Task: estimate the TM result for LaCuSi (P63/mmc) (-4.5% [11-20] uniaxial strain, lateral dimensions fixed).
Answer: mean density of states in a window of roughly ±0.2 eV centred on E_F 0.704 states/eV per atom

Task: estimate the PBEsol result for BaSrCa2Cu (P4/mmm).
Answer: mean density of states in a window of roughly ±0.2 eV centred on E_F 1.013 states/eV per atom, Hill shear modulus 10.68 GPa, polycrystalline Young's modulus (Hill) 27.12 GPa, C11 34.62 GPa, C12 13.76 GPa and C13 10.50 GPa

Task: estimate the PBEsol result for Ti3IrCuIn3 (P-6).
Answer: mean density of states in a window of roughly ±0.2 eV centred on E_F 0.802 states/eV per atom, Hill shear modulus 66.93 GPa, polycrystalline Young's modulus (Hill) 170.2 GPa, C11 205.9 GPa, C12 80.58 GPa and C13 88.32 GPa

Q: What does SCAN give for Pd2Cu3In3 (P-62m) (at the lattice parameters of Pd2Au3In3)?
A: The mean density of states in a window of roughly ±0.2 eV centred on E_F is 0.218 states/eV per atom.

Q: What does HSE06 give for Cu5Ni (P4/mmm)?
A: The mean density of states in a window of roughly ±0.2 eV centred on E_F is 0.299 states/eV per atom.

Q: What does AM05 give for La3SnO (Pm-3m) (+1.6% (001) biaxial strain)?
A: The mean density of states in a window of roughly ±0.2 eV centred on E_F is 0.997 states/eV per atom, the strain energy is 5.677 meV atom⁻¹ and the average in-plane stress (σ_xx + σ_yy)/2 (tensile > 0) is 2.245 GPa.

Q: What does r2SCAN+SOC give for Ru3Zn (P-6m2) (+1% (10-10) biaxial strain)?
A: The mean density of states in a window of roughly ±0.2 eV centred on E_F is 0.565 states/eV per atom and the mean Fermi speed is 5.126 10⁵ m/s.

Task: estimate the r2SCAN+SOC result for ordered Si0.5Ge0.25Sn0.25 (R-3m).
Answer: mean density of states in a window of roughly ±0.2 eV centred on E_F 0.019 states/eV per atom

Task: estimate the WC result for ThCr2Si2-type SrCo2Si2.
Answer: mean density of states in a window of roughly ±0.2 eV centred on E_F 0.437 states/eV per atom

Task: estimate the LDA result for ordered W0.5Mo0.5Pt2 (P4/mmm) (under uniaxial strain of +2.4% in the [001] direction).
Answer: mean density of states in a window of roughly ±0.2 eV centred on E_F 0.654 states/eV per atom and uniaxial stress σ (positive in tension) 7.956 GPa

Task: estimate the MS-B86bl result for CuPdAg4 (C2/m).
Answer: mean density of states in a window of roughly ±0.2 eV centred on E_F 0.307 states/eV per atom

Task: estimate the LDA result for SrLaGa4 (I-4m2) (at the lattice parameters of SrLaSi4).
Answer: mean density of states in a window of roughly ±0.2 eV centred on E_F 0.788 states/eV per atom

Task: estimate the r2SCAN result for Ti2NbIn (Fm-3m).
Answer: mean density of states in a window of roughly ±0.2 eV centred on E_F 0.851 states/eV per atom, mean Fermi speed 3.736 10⁵ m/s, free-carrier plasma energy averaged over all directions 4.315 eV and (ρλ)_avg over directions 10.41 10⁻¹⁶ Ω m²

Task: estimate the GFN1-xTB (tight binding) result for Zr2WS2Se4 (P3m1) (remark: doubtful: it relaxed to a cell whose proportions differ from the given one's by over 8%).
Answer: mean density of states in a window of roughly ±0.2 eV centred on E_F 0.405 states/eV per atom

Q: What does HISS give for Al5N2AsSb2 (R3m) (remark: doubtful: it relaxed to a cell whose proportions differ from the given one's by over 8%)?
A: The mean density of states in a window of roughly ±0.2 eV centred on E_F is 0.130 states/eV per atom.

Q: What does SCAN give for alpha-Ti (P63/mmc)?
A: The mean density of states in a window of roughly ±0.2 eV centred on E_F is 0.966 states/eV per atom and the mean Fermi speed is 2.929 10⁵ m/s.

Q: What does HSE12 give for W2MnRu (Fm-3m) (remark: doubtful: the cell isn't fully relaxed)?
A: The mean density of states in a window of roughly ±0.2 eV centred on E_F is 0.689 states/eV per atom, the degree of spin polarisation around E_F is 39.61 % and the maximum spin magnetic moment on a single atom is 3.698 μ_B.

Task: estimate the r2SCAN result for SrLaPt2Zn2 (P-3m1) (remark: doubtful).
Answer: mean density of states in a window of roughly ±0.2 eV centred on E_F 0.582 states/eV per atom

Q: What does r2SCAN+D3(BJ) give for WRu3Ge4 (R3)?
A: The mean density of states in a window of roughly ±0.2 eV centred on E_F is 0.636 states/eV per atom.

Q: What does r2SCAN+SOC give for Ni2AuGa (Fm-3m)?
A: The mean density of states in a window of roughly ±0.2 eV centred on E_F is 0.557 states/eV per atom.

Q: What does TM give for Cd4SSe2Te (R3m)?
A: The mean density of states in a window of roughly ±0.2 eV centred on E_F is 0.149 states/eV per atom.

Q: What does LDA give for SrCuO2 (Cmcm) (-3% biaxial strain in the (010) plane, other dimensions held) (remark: doubtful: a missing or small moment may come from starting with too little spin, or none)?
A: The mean density of states in a window of roughly ±0.2 eV centred on E_F is 0.171 states/eV per atom.

Task: estimate the PBEsol result for LaCuP (I41md) (at the lattice parameters of LaRhP).
Answer: mean density of states in a window of roughly ±0.2 eV centred on E_F 0.657 states/eV per atom, free-carrier plasma energy averaged over all directions 2.885 eV, bare in-plane plasma frequency ω_p,ab 3.036 eV, c-axis unscreened plasma energy 2.555 eV, (ρλ)_avg over directions 19.53 10⁻¹⁶ Ω m² and resistivity–mean free path product in the basal plane 18.22 10⁻¹⁶ Ω m²

Task: estimate the MS-PBEl result for β1-Cu3Al.
Answer: mean density of states in a window of roughly ±0.2 eV centred on E_F 0.262 states/eV per atom and mean Fermi speed 11.95 10⁵ m/s

Task: estimate the PBEsol result for Sr2Cu (Fm-3m) (remark: doubtful: the average over energy may be far from the value at the Fermi level itself, and can even change the other way).
Answer: mean density of states in a window of roughly ±0.2 eV centred on E_F 1.063 states/eV per atom

Task: estimate the v2-sregTM result for Si4CGe3 (Amm2) (pressurized to 6 GPa).
Answer: mean density of states in a window of roughly ±0.2 eV centred on E_F 0.067 states/eV per atom

Task: estimate the HSE06 result for MoAlOCl4 (C2) (at the lattice parameters of MoTlOCl4).
Answer: mean density of states in a window of roughly ±0.2 eV centred on E_F 0.062 states/eV per atom, degree of spin polarisation around E_F 100 % and maximum spin magnetic moment on a single atom 1.949 μ_B

Q: What does r2SCAN+rVV10 give for CrPt5 (P4/mmm)?
A: The mean density of states in a window of roughly ±0.2 eV centred on E_F is 1.165 states/eV per atom, the degree of spin polarisation around E_F is 35.55 % and the maximum spin magnetic moment on a single atom is 2.933 μ_B.

Q: What does r2SCAN give for Hf2Nb2VN5 (P3m1)?
A: The mean density of states in a window of roughly ±0.2 eV centred on E_F is 0.349 states/eV per atom.

Q: What does PBEsol give for SrCaN4 (C2)?
A: The mean density of states in a window of roughly ±0.2 eV centred on E_F is 0.427 states/eV per atom, the Hill shear modulus is 34.32 GPa, the polycrystalline Young's modulus (Hill) is 88.52 GPa, the Poisson's ratio (Voigt–Reuss–Hill average) is 0.289, the longitudinal wave speed c_L in a polycrystal is 5.577 km/s and the polycrystalline transverse sound velocity is 3.036 km/s.

Q: What does OFR2 give for NiCu5Sn2 (Amm2)?
A: The mean density of states in a window of roughly ±0.2 eV centred on E_F is 0.370 states/eV per atom.

Q: What does PBEsol give for W2NiAl3 (R-3m) (under uniaxial strain of -3% in the [0001] direction)?
A: The mean density of states in a window of roughly ±0.2 eV centred on E_F is 0.394 states/eV per atom, the strain energy is 16.91 meV atom⁻¹ and the uniaxial stress σ (positive in tension) is -13.57 GPa.